First-principles data

amorphous indium gallium zinc oxide with an atomic ratio of In:Ga:Zn = 3:2:1, O atom (bonded to 1 In and 1 Ga; to 1 In and 2 Ga without the defect; 1.40 Å from the defect) at an O vacancy with two H 2.1 and 4.1 Å away (charge +2; as one H on metal and a hydroxyl; the missing O was bonded to 1 In and 2 Ga; the metals nearest to the vacant site are Ga at 2.4 Å, In at 2.5 Å, Ga at 2.6 Å, In at 3.2 Å and In at 3.3 Å)
functional: HSE06 on r2SCAN geometries
remark: such values missed their lab check; a learned potential made the glass
oxygen-17 quadrupolar coupling C_Q: -5.18 MHz

gaseous BHCl2, name: dichloroborane
functional: binary-encounter-Bethe (BEB) theory on G0W0 levels//ωB97X-D3(BJ)
remark: not checked against measurements
position of the maximum in the electron ionisation cross-section: 70 eV

otherwise clean GaN(10-10) surface, reaction Ga(CH3)3(g) + NH2* → NH(Ga(CH3)2)* + CH4(g) (exchange with a surface group; the two bonds swap partners) at a surface Ga atom, H adsorbed on a neighbouring N atom, 1.32 nm² slab cell
functional: r2SCAN+rVV10
remark: not checked against measurements; a higher saddle may lie on the way; the saddle covers only a later part of the step
Ea (relative to the path's starting point): 1.50 eV
transition-state energy relative to the separated reactants: -1.50 eV

hexagonal lanthanum oxide, manganese at the lanthanum position, charge -1, spin 5/2, about C3v symmetry, nucleus: Mn with 4 O at 2.08 to 2.15 Å, part of the defect and with the most spin
functional: DD-PBE0 on HSE06 geometries
remark: not checked against measurements
CQ(⁵⁵Mn): 46.0 MHz

H interstitial close to the Ge(001)/Al2O3 interface, 2.2 Å into the Ge from interface 2, the lower (001) face of Ge against Al2O3, bonded to 1 O at charge +1, bonded to 1 Ge at charge -1
functional: HSE06 hybrid DFT
remark: one site in one model; one charge is only metastable; its depth differs with its charge; this method missed its lab check; includes rebonding
vertical trap level ET − EV(Ge) for charge 0 → +1: 0.21 eV
E_rel (q: 0 → +1, after the vertical transition): 1.47 eV
mass-weighted distortion ΔQ (+1/0): 9.2 amu^½ Å

Si-H bond oxidation by H2O2 in aqueous solution (Si cluster model SiH(SiH3)2-H), 6 more waters included explicitly, 1 mol dm⁻³ etchant, oxidation proceeds stepwise
functional: PBE0-D3(BJ)/SMD//B3LYP-D4
remark: this method missed its lab check
activation free energy at 25 °C (largest rise from the reactants or any earlier minimum): 132.2 kJ/mol
log₁₀(k_TST/s⁻¹) per bond (25 °C, [etchant] = 1 M): -10.4

S-doped Si3Ge (P-4m2, 6.25% of Ge sites substituted, 7.5×10²⁰ cm⁻³), long-range-ordered alloy, regularly spaced neutral dopants, constrained to the pristine r2SCAN cell, no SO coupling
functional: HSE06 on r2SCAN geometries
remark: not checked against measurements; its carriers are neither clearly free nor bound
host-core-aligned shift of the valence band maximum (VBM) with doping: -0.104 eV
band-unfolding weight of the VBM state: 96 %
S contribution to the valence band maximum: 1.6 %

TS2 (Si–Ge bond cleavage, SiGe model cluster Si(OH)3-Ge(SiH3)3, aqueous F⁻ etchant), 3 further explicit waters, etchant at 1 mol/L, associative path; at this point: Si-Ge breaks
functional: ωB97M-V/SMD//B3LYP-D4
Si-Ge WBO (bond to leaving group): 0.41
central Si atomic charge (IAO): 1.83 e
IAO partial charge of the leaving germanium atom: -0.52 e

the reaction SiH2OC(CH3)(CHC(CH3)(O))* → acac* + SiH2* on Rh(100), acac: acetylacetonate
functional: r2SCAN+rVV10//rev-vdW-DF2
remark: the same calculation in rev-vdW-DF2 missed its lab check; the saddle is mainly another motion than the bond's breaking; a reactant or product has no intact minimum; further bonds break past the saddle
barrier height from the adsorbed reactant to the transition state: 0.06 eV

low quartz (silica), lithium in an interstitial position adjacent to germanium at the silicon position, most stable configuration of each charge state
functional: HSE06 hybrid DFT
remark: not checked against measurements
ΔEf (q = -1, EF = E_VBM) at a hydrostatic volume change ΔV/V0 = -1.5%: 110 meV
ΔEf (q = -1, EF = E_VBM) at a hydrostatic volume change ΔV/V0 = +1.5%: -101 meV
strain-induced shift in formation energy under -2% in-plane biaxial strain on (001), q = -1, EF = E_VBM: 338 meV
strain-induced shift in formation energy under +2% in-plane biaxial strain on (001), q = -1, EF = E_VBM: -282 meV
formation energy at -1% strain under [100] uniaxial stress relative to the unstrained crystal, charge state -1, energetically most favourable orientation, Fermi level at the valence band maximum: 28 meV
formation energy at +1% strain under [100] uniaxial stress relative to the unstrained crystal, charge state -1, energetically most favourable orientation, Fermi level at the valence band maximum: -121 meV

gaseous Ga(OEt), name: ethoxogallium
functional: G0W0@ωB97X-D3(BJ)//ωB97X-D3(BJ)
remark: not checked against measurements
electron binding energy of occupied level 8, numbered downward from the highest with degenerate levels taken together: 20.2 eV
electron binding energy of occupied level 9, numbered downward from the highest with degenerate levels taken together: 23.8 eV
electron binding energy of occupied level 10, numbered downward from the highest with degenerate levels taken together: 25.9 eV
electron binding energy of occupied level 11, numbered downward from the highest with degenerate levels taken together: 26.0 eV
electron binding energy of occupied level 12, numbered downward from the highest with degenerate levels taken together: 29.9 eV

amorphous indium gallium zinc oxide with an atomic ratio of In:Ga:Zn = 1:4:1, Ga atom (with a share of the trapped electrons; neighbours O at 1.83, 1.98 and 2.03 Å; nearest metal In at 2.71 Å; 1.55 Å from the defect) at an O vacancy (charge 0; the missing O was bonded to 1 In and 2 Ga; nearest metals In at 1.2 Å, Ga at 1.6 Å, Ga at 3.2 Å, Ga at 3.3 Å and Ga at 3.4 Å)
functional: HSE06 ΔSCF on r2SCAN geometries
remark: not checked against measurements; a learned potential made the glass; includes a lasting rearrangement of the glass
Ga 2p core-level binding energy shift relative to the Ga average in the defect-free film: -0.49 eV